Computed values

At the PBE+D3(BJ) level, GaS in P-6m2, hexagonal (on the lattice of GaSe) (remark: without LO-TO splitting) shows a highest optical phonon frequency at Γ of 323 cm-1. Experimentally, unstrained GaS (β, P63/mmc) has a highest zone-centre phonon of 360.7 cm⁻¹ (293 K, A1g, Raman-active modes, Raman scattering).
According to GFN1-xTB (tight binding), a sheet of C (-3% uniaxial strain along a shortest lattice vector) (remark: without LO-TO splitting) has a highest optical phonon frequency at Γ of 1580 cm-1.
According to PBEsol, Mg2Pb2TeSe3 in R3m, rhombohedral (remark: without LO-TO splitting) has a highest optical phonon frequency at Γ of 285 cm-1.
At the LDA level, ZrTiN2I2 in Pmm2 (remark: without LO-TO splitting) shows a highest optical phonon frequency at Γ of 682 cm-1.